Simulation summary

| Formula | Space group | Method | Result |
|---|---|---|---|
| SbInTe2 | R-3m | r2SCAN meta-GGA | density ρ 6.362 g/cm^3; average nearest-neighbor distance 3.152 Å; lattice constant a 4.474 Å; c-axis lattice parameter 22.21 Å; average distance from the Sb site to its 6 nearest neighbors 3.125 Å |
| ScCu2Au2Sn | Imm2 | r2SCAN meta-GGA | formation energy from the elements -0.27 eV atom⁻¹ |